{"formula": "BeHg3S4", "sg": "P-43m", "xc": "HSE", "theoretical VBM–CBM gap [eV]": 1.35}
{"formula": "Cs4Pt2S2TeSe", "sg": "Cm", "case": "at 4 GPa", "xc": "GGA-PBEsol", "minimum optical phonon frequency ω_min at the Γ point (imaginary modes negative) [cm⁻¹]": 38.87}
{"formula": "Ba2Ag", "sg": "I4/mmm", "xc": "BEEF-vdW", "atomic volume [Å^3/atom]": 44.6}
{"formula": "ordered Sn0.3Ge0.3Si0.4", "sg": "R3m", "xc": "r²SCAN", "length of lattice vector a [Å]": 4.135, "lattice parameter c [Å]": 50.80, "density ρ [g cm⁻³]": 4.545, "mean NN distance [Å]": 2.459}
{"formula": "YGaCO", "sg": "R-3m", "xc": "DFT-LDA", "remark": "doubtful: it includes the strain energy of another functional's geometry", "E_f [eV atom⁻¹]": -1.54}
{"formula": "Cr4In", "sg": "I4/m", "xc": "HSE", "density of electronic states g(E) within roughly 0.2 eV on either side of the Fermi level [states/eV per atom]": 0.434, "G_VRH [GPa]": 123.1, "E_Hill [GPa]": 308.8, "elastic constant C11 [GPa]": 351.9, "elastic constant C12 [GPa]": 134.8, "elastic constant C13 [GPa]": 121.3}
{"formula": "CsRbIn2O2", "sg": "Cm", "xc": "HSE", "theoretical minimum direct band gap [eV]": 1.930, "direction-averaged hole mass m_h (harmonic mean) [m_e]": 0.991, "G_VRH [GPa]": 12.64, "E_Hill [GPa]": 31.51, "Poisson's ratio (Voigt–Reuss–Hill average)": 0.246, "polycrystalline longitudinal sound velocity [km/s]": 2.764}
{"formula": "K4IBrCl2F4", "sg": "Amm2", "xc": "r²SCAN", "effective mass of electrons [m_e]": 1.40}
{"formula": "RbCaAs", "sg": "P4/nmm", "xc": "SCAN", "atomic volume [Å^3/atom]": 34.9}
{"formula": "Ti5Si", "sg": "Cmmm", "xc": "GGA-PBEsol", "remark": "doubtful: it relaxed to a cell whose proportions differ from the given one's by over 8%", "atomic volume [Å^3/atom]": 15.6}
{"formula": "GdSH", "sg": "P63/mmc", "xc": "GGA-PBEsol", "minimum optical phonon frequency ω_min at the Γ point (imaginary modes negative) [cm⁻¹]": 98.05}
{"formula": "CuZn2Al", "sg": "Pmmn", "xc": "r²SCAN", "density of electronic states g(E) within roughly 0.2 eV on either side of the Fermi level [states/eV per atom]": 0.187}
{"formula": "Sn3Si5", "sg": "R3m", "case": "at 2 GPa", "xc": "GFN1-xTB (tight binding)", "atomic volume [Å^3/atom]": 25.0}
{"formula": "ordered HgS0.6Te0.4", "sg": "R3m", "xc": "GGA-PBEsol", "bulk modulus B_0 [GPa]": 50}
{"formula": "V2CrFe", "sg": "Fm-3m", "xc": "WC", "density of electronic states g(E) within roughly 0.2 eV on either side of the Fermi level [states/eV per atom]": 0.513, "average electron speed at the Fermi level [10⁵ m/s]": 2.776}
{"formula": "Mn2CoAl", "sg": "F-43m", "case": "[110], [001] shear strain component = +4.5%", "xc": "TASK", "remark": "doubtful: the run may have ended in a false, metastable or unconverged electronic or spin state", "maximum spin magnetic moment on a single atom [Bohr magnetons]": 3.793}
{"formula": "CaNi3Al2", "sg": "P6/mmm", "case": "under 2 GPa pressure", "xc": "r²SCAN", "length of lattice vector a [Å]": 5.204, "lattice parameter c [Å]": 3.744, "density ρ [g cm⁻³]": 5.108, "mean NN distance [Å]": 2.501, "minimum first-shell distance around Ni [Å]": 2.400, "longest Ni bond length in the first coordination shell [Å]": 2.602}
{"formula": "W2N3", "sg": "P63/mmc", "xc": "DFT-LDA", "E_f [eV atom⁻¹]": -0.74}
{"formula": "CsNaMgSe2", "sg": "I-4m2", "xc": "vdW-DF3-opt2", "direction-averaged hole mass m_h (harmonic mean) [m_e]": 1.335}
{"formula": "MgZn3Ge4O12", "sg": "C2", "xc": "rMS-RPBEl", "remark": "doubtful", "direction-averaged hole mass m_h (harmonic mean) [m_e]": 2.053}
{"formula": "Ba3MgO", "sg": "Pm-3m", "xc": "DFT-LDA", "atomic volume [Å^3/atom]": 32.1}
{"formula": "MgTi3C", "sg": "Pm-3m", "xc": "r²SCAN", "resistivity ρ at 300 K [μΩ·cm]": 32.8}
{"formula": "W2Nb2Ge3Si5", "sg": "P4mm", "xc": "SevenNet-l3i5 (machine-learned potential)", "minimum optical phonon frequency ω_min at the Γ point (imaginary modes negative) [cm⁻¹]": 66.19}
{"formula": "Ru2PtPd", "sg": "P4/mmm", "case": "on the lattice of Fe2PtPd", "xc": "HSE", "density of electronic states g(E) within roughly 0.2 eV on either side of the Fermi level [states/eV per atom]": 1.030, "average electron speed at the Fermi level [10⁵ m/s]": 5.024}